Calculated properties

r²SCAN gives Ce on B's site in Al7BN8 (Cm) (an ordered alloy) (remark: may be far off, from a poor partition) a cerium Bader net charge at a total defect charge of +1 of 2.06 e, a cerium Bader net charge at a total defect charge of 0 of 1.81 e and a cerium Bader net charge at a total defect charge of -2 of 1.77 e.